Computed values

RPBE//rev-vdW-DF2 predicts that SiH3F on Mo(321) (remark: the same calculation in rev-vdW-DF2 missed its lab check on binding energies; some starts fell apart, so it may be short-lived) has a ΔG_ads (harmonic approximation, 200 °C, 10 Pa) of -0.55 eV, a ΔG_ads (harmonic approximation, 300 °C, 10 Pa) of -0.30 eV and a ΔG_ads (harmonic approximation, 400 °C, 10 Pa) of -0.05 eV. rev-vdW-DF2 gives AlHBr2 adsorbed on the (110) facet of Al3Ti with Al as the terminating layer (remark: this method missed its lab check on binding energies) a ΔG_ads (harmonic approximation, 200 °C, 10 Pa) of -0.79 eV, a ΔG_ads (harmonic approximation, 300 °C, 10 Pa) of -0.52 eV and a ΔG_ads (harmonic approximation, 400 °C, 10 Pa) of -0.26 eV. r²SCAN+rVV10//rev-vdW-DF2 gives the NiF2 adsorbate on the Ni/Si-terminated NiSi(111) facet (remark: the same calculation in rev-vdW-DF2 missed its lab check on binding energies; some starts fell apart, so it may be short-lived) a ΔG_ads (harmonic approximation, 200 °C, 10 Pa) of -3.07 eV, a ΔG_ads (harmonic approximation, 300 °C, 10 Pa) of -2.80 eV and a ΔG_ads (harmonic approximation, 400 °C, 10 Pa) of -2.54 eV. rev-vdW-DF2 gives TaI5 adsorbed on the (110) facet of Al3Ta with Al as the terminating layer (remark: this method missed its lab check on binding energies; some starts fell apart, so it may be short-lived) a ΔG_ads (harmonic approximation, 200 °C, 10 Pa) of -1.27 eV, a ΔG_ads (harmonic approximation, 300 °C, 10 Pa) of -0.99 eV and a ΔG_ads (harmonic approximation, 400 °C, 10 Pa) of -0.71 eV. optB88-vdW//rev-vdW-DF2 predicts that SiF2 adsorbed on the (110) facet of Mo3Si with Si as the terminating layer (remark: the same calculation in rev-vdW-DF2 missed its lab check on binding energies) has a ΔG_ads (harmonic approximation, 200 °C, 10 Pa) of -0.64 eV, a ΔG_ads (harmonic approximation, 300 °C, 10 Pa) of -0.39 eV and a ΔG_ads (harmonic approximation, 400 °C, 10 Pa) of -0.15 eV. r²SCAN+rVV10//rev-vdW-DF2 predicts that Ru(EtCp)(dmpd) adsorbed on Ru(10-11) (dmpd: 2,4-dimethylpentadienyl) (remark: the same calculation in rev-vdW-DF2 missed its lab check on binding energies) has a ΔG_ads (harmonic approximation, 200 °C, 10 Pa) of -0.99 eV, a ΔG_ads (harmonic approximation, 300 °C, 10 Pa) of -0.70 eV and a ΔG_ads (harmonic approximation, 400 °C, 10 Pa) of -0.41 eV. rev-vdW-DF2 predicts that CH3N(CH3)CH2CH2NCH2 adsorbed on the (111) facet of CoSi2 with Si as the terminating layer (remark: this method missed its lab check on binding energies) has a ΔG_ads (harmonic approximation, 200 °C, 10 Pa) of -0.38 eV, a ΔG_ads (harmonic approximation, 300 °C, 10 Pa) of -0.05 eV and a ΔG_ads (harmonic approximation, 400 °C, 10 Pa) of 0.28 eV. RPBE//rev-vdW-DF2 predicts that AlHI2 adsorbed on Al/Sc-terminated Al3Sc(111) (remark: the same calculation in rev-vdW-DF2 missed its lab check on binding energies; some starts fell apart, so it may be short-lived) has a ΔG_ads (harmonic approximation, 200 °C, 10 Pa) of 0.07 eV, a ΔG_ads (harmonic approximation, 300 °C, 10 Pa) of 0.33 eV and a ΔG_ads (harmonic approximation, 400 °C, 10 Pa) of 0.58 eV. rev-vdW-DF2 gives HCl adsorbed on Al/Co-terminated CoAl(110) (remark: this method missed its lab check on binding energies) a ΔG_ads (harmonic approximation, 200 °C, 10 Pa) of 0.69 eV, a ΔG_ads (harmonic approximation, 300 °C, 10 Pa) of 0.88 eV and a ΔG_ads (harmonic approximation, 400 °C, 10 Pa) of 1.07 eV. RPBE//rev-vdW-DF2 predicts that I2(ads) on hex. MoSi2(10-11) (Si-term.) (remark: the same calculation in rev-vdW-DF2 missed its lab check on binding energies; some starts fell apart, so it may be short-lived) has a ΔG_ads (harmonic approximation, 200 °C, 10 Pa) of 0.83 eV, a ΔG_ads (harmonic approximation, 300 °C, 10 Pa) of 1.06 eV and a ΔG_ads (harmonic approximation, 400 °C, 10 Pa) of 1.29 eV. rev-vdW-DF2 gives TiI4 adsorbed on C49 TiSi2(021) with Si termination (a < c < b setting) (remark: this method missed its lab check on binding energies; the surface itself rearranges) a ΔG_ads (harmonic approximation, 200 °C, 10 Pa) of -0.57 eV, a ΔG_ads (harmonic approximation, 300 °C, 10 Pa) of -0.29 eV and a ΔG_ads (harmonic approximation, 400 °C, 10 Pa) of 0.00 eV. r²SCAN+rVV10//rev-vdW-DF2 predicts that Al(CH3)3 on Rh(211) (remark: the same calculation in rev-vdW-DF2 missed its lab check on binding energies; some starts fell apart, so it may be short-lived; the slab's lower magnetic state isn't used) has a ΔG_ads (harmonic approximation, 200 °C, 10 Pa) of -1.43 eV, a ΔG_ads (harmonic approximation, 300 °C, 10 Pa) of -1.13 eV and a ΔG_ads (harmonic approximation, 400 °C, 10 Pa) of -0.84 eV. rev-vdW-DF2 gives CH3CHCH2 on Ir(111) (remark: this method missed its lab check on binding energies) a ΔG_ads (harmonic approximation, 200 °C, 10 Pa) of -0.03 eV, a ΔG_ads (harmonic approximation, 300 °C, 10 Pa) of 0.24 eV and a ΔG_ads (harmonic approximation, 400 °C, 10 Pa) of 0.51 eV. rev-vdW-DF2 gives the SiF2 adsorbate on the Co/Si-terminated CoSi(100) facet (remark: this method missed its lab check on binding energies) a ΔG_ads (harmonic approximation, 200 °C, 10 Pa) of -0.89 eV, a ΔG_ads (harmonic approximation, 300 °C, 10 Pa) of -0.65 eV and a ΔG_ads (harmonic approximation, 400 °C, 10 Pa) of -0.41 eV. optB88-vdW//rev-vdW-DF2 gives AlBrI2/γ-TiAl(110) (Al-terminated) (remark: the same calculation in rev-vdW-DF2 missed its lab check on binding energies; some starts fell apart, so it may be short-lived) a ΔG_ads (harmonic approximation, 200 °C, 10 Pa) of -0.85 eV, a ΔG_ads (harmonic approximation, 300 °C, 10 Pa) of -0.58 eV and a ΔG_ads (harmonic approximation, 400 °C, 10 Pa) of -0.31 eV.